Calculations on Sr3FeVReO9 (P4mm) with r2SCAN meta-GGA yield a total magnetic moment per atom of 0.00 μ_B/atom. Calculations on BiLa2O2 (Ibam, #72) with r2SCAN+rVV10 yield a total magnetic moment per atom of 0.00 μ_B/atom.